HF2⁻ attack on a SiF3-OSi(OH)3 cluster representing SiO2 with Si–O bond rupture in aqueous medium, 2 additional explicit water molecules, 1 M etchant, associative mechanism
functional: ωB97M-V/C-PCM//B3LYP-D4
remark: this method missed its lab check
Gibbs energy barrier at 25 °C (largest rise from the reactants or any minimum reached first): 34.1 kJ/mol
log10 of the Eyring rate per bond in s⁻¹ (25 °C, 1 mol/L of etchant): 6.8

Si-Si bond oxidation by H2O2 in water (silicon cluster model SiF3-SiH2OH), with 3 extra water molecules treated explicitly, 1 mol L⁻¹ etchant, oxidation via a multistep mechanism
functional: ωB97M-V/C-PCM//B3LYP-D4
remark: this method missed its lab check
Gibbs energy of the reactant complex relative to the separated reactants (25 °C): 18.1 kJ/mol
Gibbs energy of the first transition state relative to the separated reactants (Si-O forms, 25 °C): 32.5 kJ/mol
Gibbs energy of the first intermediate relative to the separated reactants (adduct, 25 °C): 31.7 kJ/mol
Gibbs energy of the second intermediate relative to the separated reactants (adduct, 25 °C): 29.9 kJ/mol
Gibbs energy of the third transition state relative to the separated reactants (2 Si-O bonds form, Si-Si breaks, O-O breaks and H transfer, 25 °C): 55.3 kJ/mol
Gibbs energy of the product complex relative to the separated reactants (25 °C): -556.6 kJ/mol

elementary step O3(ad) → O2(ad) + O(ad) on acac-modified Ir(111) (ligand density 1.9 nm⁻²), 1.61 nm² cell, acac: acetylacetonate
functional: optB88-vdW//rev-vdW-DF2
remark: the same calculation in rev-vdW-DF2 missed its lab check on clean surfaces' barriers; no saddle was found on the path
energy of the proposed path's top relative to the gas-phase reactant: -2.98 eV

reaction Ru(Me-amd)2(CO)2* + O* → Ru(Me-amd)(CO)2* + CH3NC(CH3)(O)NCH3* on Ru(10-15) precovered with 5.9 O per nm², 1.69 nm² cell, Me-amd: N,N'-dimethylacetamidinate
functional: rev-vdW-DF2
remark: this method missed its lab check on clean surfaces' barriers; the layer rearranges into a higher form than its reference, and a lower one may exist; the search may have missed a lower arrangement of the layer; the path's real top is probably higher; only an estimate, as no saddle converged; it binds differently on the clean surface; the clean surface's cell may differ in width; the clean surface's value is doubtful
energy of the transition state less that on the clean surface, both relative to the gas: 1.25 eV

alpha-Al2O3, missing Al atom complexed with Hf incorporated on the Al sublattice, charge 0, spin 1, about C1 symmetry, nucleus: Hf with 6 O at 1.90 to 2.25 Å, part of the defect, 3.48 Å from the atom with the most spin
functional: r2SCAN on HSE06 geometries
net spin on the atom (in its Voronoi cell): -0.001 electrons

H loss from SiHCl3* to give SiCl3* and H* on the Si-terminated (10-12) facet of TaSi2 already carrying 6.5 I adatoms per nm², surface cell area 1.53 nm²
functional: harmonic transition-state theory on rev-vdW-DF2
remark: this method missed its lab check on clean surfaces' barriers; the barrier may be too high, as the path starts above the reactants' lowest state; the surface itself rearranges; the layer rearranges into a higher form than its reference, and a lower one may exist; the search may have missed a lower arrangement of the layer; may be too fast, as any rise to the separated fragments isn't counted
log10 of the reaction probability per collision from the gas (300 °C, if the layer doesn't block it): -27.2

a-In-Ga-O (cation ratio In:Ga = 1:5), Ga atom (bonded to 5 O at 1.87 to 2.04 Å), undefected host, quenched structure no. 8
functional: LAK on r2SCAN geometries
remark: such values missed their lab check; a learned potential made the glass
quadrupole coupling C_Q of ⁷¹Ga: 9.2 MHz

pristine β-Si3N4(0001), F atom (in F4Mo; bonded to Mo; F-Mo 1.83 Å; one of 2 alike) of reacted MoF6 (split into F3Mo (on N) and 3 × F (on Si)), θ = 0.67 nm⁻²
functional: r2SCAN ΔSCF on r2SCAN+rVV10 geometries
remark: not checked against measurements; the surface is metastable, as it has a lower form; other products may be lower; less sure, as electrons probably drifted into a level that the hole pulls down
core-level F 1s binding-energy shift (relative to F bonded to Mo in gaseous MoF6): -1.92 eV
final-state (screening) part of the F 1s shift (relative to F bonded to Mo in gaseous MoF6): -1.75 eV

amorphous phase of In-Ga-Zn-O with 2:3:1 cation stoichiometry, O atom (neighbours Ga at 1.81 Å (which has 4 O), Ga at 1.87 Å (4 O), Zn at 1.92 Å (4 O); 2.65 Å from the defect) at an O vacancy (charge 0; the missing O was bonded to 1 In, 2 Ga and 1 Zn; nearest metals In at 1.6 Å, Ga at 1.7 Å, Ga at 2.3 Å, Zn at 2.8 Å and Ga at 3.4 Å), 1 eV smearing, energy calibration from the experimental ZnO peak position
functional: r2SCAN with half a core hole
remark: such values missed their lab check; a learned potential made the glass
onset of the O K-edge absorption (where the cross-section reaches 0.25 Mb): 532.47 eV
centroid of the O K-edge absorption (over 528 to 548 eV): 539.17 eV
peak energy of the O K-edge absorption (1st of 3 peaks): 536.7 eV
peak energy of the O K-edge absorption (2nd of 3 peaks): 538.8 eV
peak energy of the O K-edge absorption (3rd of 3 peaks): 544.7 eV

the gas-phase dissociative ionization e⁻ + In(MeCp)Me → InMe + MeCp⁺ + 2 e⁻
functional: CCSD(T)//ωB97X-D3(BJ)
remark: not checked against measurements; a ground state's spin is unsure
thermochemical threshold energy at 0 K: 9.22 eV

hydroxylated m-HfO2(001) slab with 7.6 bridge-bonded OH per nm² of surface, F atom (bonded to Hf of the surface; F-surface Hf 1.97 Å) of reacted NF3 (split into NO (with O from the slab, on O) and 3 × F (on Hf)), θ = 0.95 nm⁻²
functional: r2SCAN ΔSCF on r2SCAN+rVV10 geometries
remark: its lab check passed, but had no case like this; other products may be lower
core-level F 1s binding energy (from the vacuum level of the adsorbate-free surface, calibrated to one measured line): 688.60 eV

Cd-doped 4H-SiC (P6₃mc, 1.3×10²¹ cm⁻³, 2.78% of C sites substituted), neutral dopants periodically arranged on hexagonal sites (4 Si neighbors, symmetry 3m), undoped lattice constants from r2SCAN, SOC omitted
functional: r²SCAN
remark: not checked against measurements; another form is close in energy, and other methods may prefer it; one dopant per cell can't show mixed charge states
number of free carriers per dopant in the host's bands: 0.00

water-induced Si–Si bond scission in the Si(SiH3)F2-SiH3 cluster model of silicon in aqueous solution, 2 additional explicit water molecules, pure water, associative mechanism
functional: B3LYP-D4/C-PCM
remark: this method missed its lab check
Gibbs energy rise at 25 °C (between the two points that set ωB97M-V's barrier): 107.7 kJ/mol

α-quartz SiO2(0001), bare and closed by Si–O–Si bridges, one impact of a neutral 50 eV Ar atom, incident along the normal, aimed at a point 0.1 Å from the highest Si atom, on a line that passes 1.57 Å from O at the top and 1.51 Å from O 0.1 Å below the top, slab at 0 K, depths below the host's highest atom, negative above it
functional: r2SCAN molecular dynamics
remark: one trajectory, not a mean
depth of the projectile (at 0.8 fs): -3.12 Å
depth of the projectile (at 5 fs): -2.47 Å
depth of the projectile (at 9.2 fs): -1.82 Å
depth of the projectile (at 13.6 fs): -1.18 Å
depth of the projectile (at 18.9 fs): -0.58 Å
depth of the projectile (at 20.1 fs): -0.51 Å

additional gallium atom in the amorphous Mo2C matrix, relaxed from the largest voids, site-averaged
functional: r²SCAN
remark: a learned potential made the glass
Bader charge of Ga (at the easiest hop's saddle): 0.01 e
Bader volume of Ga (at the easiest hop's saddle): 12.5 Å³
magnetic moment of Ga (at the easiest hop's saddle): 0 μB
distance from Ga to its nearest atom (at the easiest hop's saddle): 2.12 Å

rutile GeO2 [No. 136], Tc incorporated on the Ge sublattice, charge -1, spin 1, about D2h symmetry, nucleus: Ge with 6 O at 1.85 to 1.93 Å, 3.42 Å from the atom with the most spin, mean of 4 alike
functional: HSE
remark: rough, as it's sensitive to the k-mesh; the isotropic part lacks core polarization
isotropic ⁷³Ge hyperfine coupling a: 2.44 MHz
axial ⁷³Ge hyperfine coupling b (A∥ = a + 2b): -0.05 MHz

amorphous In-Ga-Zn oxide (In:Ga:Zn = 4:1:1), O atom (of those within 4 Å) whose 1s level changes most at an O vacancy (charge +2)
functional: LAK with a full core hole on r2SCAN geometries
remark: such values missed their lab check; a learned potential made the glass; some sites include a lasting rearrangement of the glass
onset of the O K-edge absorption (where the cross-section reaches 0.25 Mb, with 1 eV broadening, calibrated to ZnO's measured peak, mean over the 5 sites where it's bonded to 3 In): 530.94 eV
onset of the O K-edge absorption (where the cross-section reaches 0.25 Mb, with 1 eV broadening, calibrated to ZnO's measured peak, mean over the 6 sites where it's bonded to 4 In): 531.25 eV
onset of the O K-edge absorption (where the cross-section reaches 0.25 Mb, with 1 eV broadening, calibrated to ZnO's measured peak, mean over the 4 sites where it's bonded to 1 In, 1 Ga and 1 Zn): 531.50 eV
centroid of the O K-edge absorption (over 528 to 548 eV, with 1 eV broadening, calibrated to ZnO's measured peak, mean over 31 sites): 538.29 eV
centroid of the O K-edge absorption (over 528 to 548 eV, with 1 eV broadening, calibrated to ZnO's measured peak, lowest of 31 sites): 537.84 eV
centroid of the O K-edge absorption (over 528 to 548 eV, with 1 eV broadening, calibrated to ZnO's measured peak, highest of 31 sites): 538.89 eV

sphalerite (ZnS), vanadium incorporated on the Zn sublattice, net magnetization 2 μB (q = +1), 3 μB (q = 0)
functional: r²SCAN
remark: such values missed their lab check
relaxation energy (charge +1, from the geometry of charge 0): 0.43 eV
Huang Rhys factor (charge +1, from the geometry of charge 0): 18
effective phonon energy (charge +1, along the +1/0 configuration coordinate): 22 meV
relaxation energy (charge 0, from the geometry of charge +1): 0.43 eV
Huang Rhys factor (charge 0, from the geometry of charge +1): 18
effective phonon energy (charge 0, along the +1/0 configuration coordinate): 22 meV

the aqueous cleavage of the Si-O bond of Si(OH)2F-OSi(OH)3 (a cluster model of SiO2) by F⁻, 6 further explicit waters, etchant at 1 mol/L, associative path
functional: LC-ωPBE-D3(BJ)/SMD//B3LYP-D4
remark: this method missed its lab check
Gibbs energy of the reactant complex relative to the separated reactants (25 °C): -13.2 kJ/mol
Gibbs energy of the first transition state relative to the separated reactants (Si-F forms, 25 °C): 16.1 kJ/mol
Gibbs energy of the intermediate relative to the separated reactants (adduct, 25 °C): -13.2 kJ/mol
Gibbs energy of the second transition state relative to the separated reactants (Si-O breaks, 25 °C): 49.9 kJ/mol
Gibbs energy of the product complex relative to the separated reactants (25 °C): -2.0 kJ/mol

the sublimation Al2(C6H14NO)2(Me)4(s) → Al2(C6H14NO)2(Me)4(g) (C6H14NO has SMILES CC(C)N([O-])C(C)C), molecular crystal, space group P-1, 1 formula unit per primitive cell
functional: rev-vdW-DF2
remark: this method missed its lab check on differences between like compounds; probably too high, as the crystal has no thermal expansion or disorder; a very soft mode may overstate the entropy and pressure
sublimation entropy at 298 K and 1 bar: 243 J/(mol K)

bare Cu(111), intact adsorbed Al(OMe)3, coverage 1.14 per nm²
functional: r2SCAN on r2SCAN+rVV10 geometries
work function with the adsorbate: 4.41 eV

GaP(110) slab, otherwise clean, reaction Al(CH3)2* → AlCH3* + CH3* (decomposition of an adsorbed fragment; the group's CH3 moves to a surface Ga atom that is bonded to its site, and its Al atom bonds to a surface P atom that is two bonds from its site) at two bonded surface atoms (Ga-CH3 and P-Al(CH3)2), 1.25 nm² supercell
functional: r2SCAN+rVV10
remark: the surface rearranged as it relaxed
change in the cell's outward dipole (at the transition state, from the surface before the step): 0.05 e Å
change in the cell's outward dipole (with the products adsorbed, from the surface before the step): -0.14 e Å

polar orthorhombic (Pca21) HfO2 with Mg on 6.25% of the cation sites and Mo on 6.25% of the cation sites, stress-free, one quasi-random Hf28Mg2Mo2O64 cell, single domain, axis 1 the long one and 3 along the polarization as counted from fluorite
functional: GGA-PBEsol
remark: not checked against measurements
piezoelectric constant d33: -2.1 pm/V
piezoelectric constant d31: -5.4 pm/V
piezoelectric constant d32: -1.7 pm/V
piezoelectric constant d15: -4.1 pm/V
piezoelectric constant d24: 8.8 pm/V
piezoelectric constant d33,f of a clamped film (along c): -4.01 pm/V

vacuum-separated Hf0.5Zr0.5O2 (111) slab containing 6 cation layers and constructed from the monoclinic structure (space group P21/c), Hf and Zr in alternate planes, bare, doped with 1 Si for Hf per 49 Å² cell, dopants in the outermost cation layer
functional: r2SCAN+rVV10
remark: not checked against measurements; includes a lasting rearrangement of the host
mean change on doping in the bond vectors of cation layer 1 (counted from the face near the dopants): 0.60 Å
mean change on doping in the bond vectors of cation layer 2 (counted from the face near the dopants): 0.14 Å
mean change on doping in the bond vectors of cation layer 3 (counted from the face near the dopants): 0.05 Å
mean change on doping in the bond vectors of cation layer 4 (counted from the face near the dopants): 0.02 Å
mean change on doping in the bond vectors of cation layer 5 (counted from the face near the dopants): 0.01 Å
mean change on doping in the bond vectors of cation layer 6 (counted from the face near the dopants): 0.00 Å